MACE-MPA-0 (machine-learned potential) gives neutral V(Se) (site 1 of 3) in TaMoSSe3 (P3m1) (24-atom supercell, referenced to the pure elements) (remark: doubtful: it includes the strain energy of another functional's geometry) a formation energy E_f of 2.38 eV.

PBE predicts that Sc4InAlBN7 (Cm) has an average distance from Al to its 6 nearest neighbors of 2.128 Å and an average distance from B to its 6 nearest neighbors of 2.087 Å.

PBE predicts that CuAu-ordered In0.5Ga0.5Sb (P-4m2) has a volume of 33.2 Å3/atom.

HSE06 predicts that the (100) surface of In2AlP2As (Imm2) (8.3 Å film) (remark: doubtful: the k-points may have missed a band edge, or a crossing of bands) has a calculated band gap of 2.22 eV.

PBEsol+D3(BJ) predicts that neutral V(In) (site 2 of 2) in a sheet of BiIn2SbTe6 (simulation box of 20 atoms) (remark: doubtful: the moment doesn't fit the electron count, so bands are partly filled on this k-mesh) has a net magnetic moment of the simulation cell (spin only) of 0.521 Bohr magnetons and a highest spin moment of any atom of 0.020 Bohr magnetons.

PBEsol gives TiMo2WGe8 (Pm) an average distance from Mo to its 9 nearest neighbors of 2.669 Å and an average distance from W to its 9 nearest neighbors of 2.676 Å.

PBE+rVV10L gives a 2D sheet of mackinawite (iron monosulfide) (thickness of 5 layers) (remark: doubtful) a work function Φ of 4.91 eV.

r2SCAN+rVV10 gives In(Li) in LiMg2Ga (Fm-3m) (site fraction 1/8) (remark: doubtful: the k-mesh, or the interpolation on it, may be too coarse) a DOS near E_F (about ±0.4 eV) of 0.213 states/eV per atom.